compound	space group	functional	remark	longitudinal wave speed c<sub>L</sub> in a polycrystal [km s⁻¹]	transverse acoustic velocity v<sub>T</sub> in polycrystalline form [km s⁻¹]	θ<sub>D</sub> from elastic constants [K]
K3Hf2ZrTe6	Cm	PBEsol	doubtful: it relaxed to a cell whose proportions differ from the given one's by over 8%	3.275	1.845	196.7
MgNY<sub>3</sub>	No. 47	PBEsol	-	5.066	2.958	344.1
AsGe<sub>2</sub>Mg<sub>2</sub>P<sub>3</sub>	No. 5	r2SCAN	-	5.858	3.190	374.7
Sc4Pd3PtBi4	P-43m	PET-OMat-S (machine-learned potential)	-	3.882	2.083	243.1
niobium tungsten ruthenium carbide (NbWRuC3)	Amm2, No. 38	PBEsol	-	7.665	4.466	677.5
W3Mo	Pm-3n	PET-OMAD-S (machine-learned potential)	-	5.235	2.748	364.4
Ca<sub>2</sub>Ni<sub>2</sub>V	No. 12	r2SCAN	-	4.796	2.411	297.7
InAl2GaPSb3	Cm	PBEsol	-	4.478	2.490	272.4
Cd<sub>4</sub>Mo	No. 229	MACE-MPA-0 (machine-learned potential)	-	3.464	1.829	202.3
Cl<sub>8</sub>MgZn<sub>3</sub>	No. 5	PBEsol	-	2.152	1.294	142.2
Ag<sub>2</sub>AuLu<sub>3</sub>Pd<sub>6</sub>	No. 12	PBEsol	-	4.137	2.090	272.4
Al<sub>2</sub>As<sub>6</sub>BGaIn<sub>2</sub>	No. 8	PET-OMat-S+D3(BJ) (machine-learned potential)	-	4.840	2.660	311.4